First-principles data

Al2CS (#160); DFT-LDA (remark: doubtful); cell volume per atom 15.0 A^3/atom
AlB3N3As (#25); TPSS; theoretical band gap E_g 0.86 eV
ordered HgS0.5Te0.5 (#156), +2% isotropic strain within the (0001) plane; Stillinger-Weber (force field); strain energy per atom 5.471 meV per atom; half-trace of the in-plane stress tensor (compression negative) 1.537 GPa
ordered Ga1.5In1.5N2As (#8); DFT (PBE); average distance from the In site to its first coordination shell 2.243 Å
ordered Sn0.5Ge0.5 (#186), +2.4% isotropic strain within the (11-20) plane; DFT-LDA; strain energy per atom 12.41 meV per atom; half-trace of the in-plane stress tensor (compression negative) 2.753 GPa
NaLa4MnO8 (Cmmm); PBE+U; maximum atom-resolved spin moment 3.720 Bohr magnetons
Al3Au (#225), keeping the AuGa3 lattice; DFT (PBE) (remark: doubtful); electronic density of states near the Fermi level (within about 0.2 eV) 0.342 states/eV per atom
Al7P3As2Sb2 (#160), -3% isotropic strain within the (0001) plane; SevenNet-0 (machine-learned potential); cell volume per atom 23.0 A^3/atom